DFT results

Formula  Case  Functional  Remark  Initial-state O 1s binding-energy shift (relative to its element's mean in the defect-free film) [eV]  Initial-state O 1s binding-energy shift (relative to the same atom without the defect) [eV]
InGaZnO4 in a low-density amorphous state at 4.75 g/cm³  O atom (bonded to 1 In, 1 Ga and 1 Zn; 3.17 Å from the defect) at an O vacancy (charge 0; the missing O was bonded to 3 In and 1 Ga; nearest metals In at 1.6 Å, In at 2.2 Å, In at 2.5 Å, Ga at 2.6 Å and Zn at 3.4 Å)  DFT-r2SCAN  not checked against measurements; a learned potential made the glass; with the core hole its sign may differ  -0.24  -0.13
a-In–Ga–Zn–O with cation ratio In:Ga:Zn = 2:1:1  O atom (bonded to 1 In, 2 Ga and 1 Zn; to 2 In and 2 Ga without the defect; 3.55 Å from the defect) at interstitial H (charge -1; as a hydroxyl; nearest metals Ga at 2.4 Å, Ga at 2.7 Å, In at 2.7 Å, Ga at 2.8 Å and Ga at 3.1 Å)  DFT-r2SCAN  not checked against measurements; a learned potential made the glass; the structure isn't a minimum in HSE06; it may ionize in a larger cell; metals trap two of the electrons, and in HSE06 such forms are almost never as stable as charge +1; without the cell's charged background, about 0.2 eV higher per unit of positive charge; with the core hole its sign may differ  0.27  -0.07
a-In–Ga–Zn–O with cation ratio In:Ga:Zn = 5:1:6  O atom (bonded to 4 In; 3.00 Å from the defect) at an O vacancy holding one H (charge +1; as H on metal; the missing O was bonded to 3 In; nearest metals In at 2.1 Å, In at 2.3 Å, In at 2.6 Å, In at 2.9 Å and In at 3.3 Å)  DFT-r2SCAN  not checked against measurements; a learned potential made the glass; without the cell's charged background, about 0.2 eV higher per unit of positive charge; with the core hole its sign may differ  0.67  0.01
amorphous In-Zn-O with In:Zn = 1:2  O atom (bonded to 1 In and 3 Zn; 3.08 Å from the defect) at interstitial H (charge -1; as H on metal; nearest metals Zn at 1.6 Å, In at 2.0 Å, Zn at 2.3 Å, Zn at 2.8 Å and In at 3.3 Å)  DFT-r2SCAN  not checked against measurements; a learned potential made the glass; usually not the lowest form at this charge; without the cell's charged background, about 0.2 eV higher per unit of positive charge; with the core hole its sign may differ  -0.19  0.10
a-In–Ga–Zn–O with cation ratio In:Ga:Zn = 1:2:1  O atom (bonded to 3 Ga; 3.49 Å from the defect) at an O vacancy (charge +2; the missing O was bonded to 3 Ga; nearest metals Ga at 2.5 Å, Ga at 2.6 Å, Ga at 2.8 Å, Zn at 3.5 Å and Ga at 3.6 Å)  DFT-r2SCAN  not checked against measurements; a learned potential made the glass; includes a lasting rearrangement of the glass; without the cell's charged background, about 0.2 eV higher per unit of positive charge; with the core hole its sign may differ  0.39  -0.01
amorphous In-Ga-Zn oxide (In:Ga:Zn = 1:1:2)  O atom (neighbours Zn at 1.96 Å (which has 4 O), Zn at 2.07 Å (4 O), In at 2.08 Å (5 O), In at 2.15 Å (5 O); 2.89 Å from the defect) at interstitial H (charge -1; as H on metal; nearest metals Ga at 1.6 Å, Zn at 2.1 Å, Zn at 3.0 Å, In at 3.2 Å and Zn at 3.3 Å)  DFT-r2SCAN  not checked against measurements; a learned potential made the glass; usually not the lowest form at this charge; includes a lasting rearrangement of the glass; without the cell's charged background, about 0.2 eV higher per unit of positive charge; with the core hole its sign may differ  0.22  0.43
a-In–Ga–Zn–O with cation ratio In:Ga:Zn = 2:3:1  O atom (neighbours Ga at 1.87 Å (which has 4 O), Ga at 1.96 Å (4 O), In at 2.18 Å (5 O); 2.03 Å from the defect) at an O vacancy holding one H (charge +1; as H on metal; the missing O was bonded to 1 In, 2 Ga and 1 Zn; nearest metals Ga at 2.0 Å, Ga at 2.2 Å, Zn at 2.2 Å, In at 2.6 Å and Ga at 2.9 Å)  DFT-r2SCAN  not checked against measurements; a learned potential made the glass; includes a lasting rearrangement of the glass; without the cell's charged background, about 0.2 eV higher per unit of positive charge; with the core hole its sign may differ  0.78  1.04
a-In–Ga–Zn–O with cation ratio In:Ga:Zn = 4:2:3  O atom (bonded to 2 In, 1 Ga and 1 Zn; 2.26 Å from the defect) at an O vacancy holding one H (charge +1; as H on metal; the missing O was bonded to 2 In and 2 Ga; nearest metals Ga at 1.8 Å, Ga at 2.1 Å, In at 2.5 Å, In at 2.5 Å and Zn at 3.2 Å)  DFT-r2SCAN  not checked against measurements; a learned potential made the glass; without the cell's charged background, about 0.2 eV higher per unit of positive charge; with the core hole its sign may differ  0.60  0.47
amorphous In-Ga-O with In:Ga = 1:1  O atom (bonded to 3 Ga; 2.81 Å from the defect) at interstitial H (charge -1; as a hydroxyl; nearest metals Ga at 2.5 Å, In at 2.7 Å, Ga at 2.8 Å, In at 3.1 Å and Ga at 3.3 Å)  DFT-r2SCAN  not checked against measurements; a learned potential made the glass; it may ionize in a larger cell; metals trap two of the electrons, and in HSE06 such forms are almost never as stable as charge +1; includes a lasting rearrangement of the glass; without the cell's charged background, about 0.2 eV higher per unit of positive charge; with the core hole its sign may differ  0.14  -0.33
a-In–Ga–Zn–O with cation ratio In:Ga:Zn = 3:1:2  O atom (bonded to 3 In and 1 Zn; to 2 In and 1 Zn without the defect; 3.70 Å from the defect) at an O vacancy holding one H (charge +1; as H on metal; the missing O was bonded to 3 In and 1 Zn; nearest metals Zn at 1.7 Å, In at 2.2 Å, In at 2.5 Å, In at 2.6 Å and In at 3.4 Å)  DFT-r2SCAN  not checked against measurements; a learned potential made the glass; includes a lasting rearrangement of the glass; without the cell's charged background, about 0.2 eV higher per unit of positive charge; with the core hole its sign may differ  0.20  0.22
amorphous In-Ga-Zn oxide (In:Ga:Zn = 1:3:2)  O atom (bonded to 3 Ga; 2.84 Å from the defect) at an O vacancy holding two H (charge 0; as two H on metals; the missing O was bonded to 2 Ga and 1 Zn; nearest metals Ga at 1.9 Å, Ga at 2.0 Å, Zn at 2.2 Å, Ga at 3.1 Å and Ga at 3.2 Å)  DFT-r2SCAN  not checked against measurements; a learned potential made the glass; with the core hole its sign may differ  0.36  -0.10
amorphous In-Zn oxide (In:Zn = 1:5)  O atom (bonded to 1 In and 3 Zn; 2.01 Å from the defect) at an O vacancy holding two H (charge +2; as one H on metal and a hydroxyl; the missing O was bonded to 1 In and 3 Zn; nearest metals Zn at 1.9 Å, Zn at 2.2 Å, In at 2.3 Å, Zn at 2.8 Å and Zn at 3.1 Å)  DFT-r2SCAN  not checked against measurements; a learned potential made the glass; without the cell's charged background, about 0.2 eV higher per unit of positive charge; with the core hole its sign may differ  0.02  -0.17